DFT results

r2SCAN+rVV10 gives rubidium iron sulfide (RbFeS$_{2}$) (C2/c, No. 15) a ΔE$_{hull}$ of 0.0 meV per atom, an E$_{coh}$ of 4.03 eV/atom and a mass density of 3.27 g/cm^3. Experimentally, RbFeS2 (C2/c) has a density of 3.21 g/cm³ (X-ray density, X-ray diffraction).

r2SCAN+rVV10 predicts that barium strontium magnesium antimonide (BaSrMgSb$_{2}$) (Cmc2$_{1}$, No. 36) has a ΔE$_{hull}$ of 0.0 meV per atom, an E$_{coh}$ of 3.48 eV/atom, a mass density of 4.63 g/cm^3 and a ΔH$_{f}$ (incl. SOC) of -1.169 eV/atom.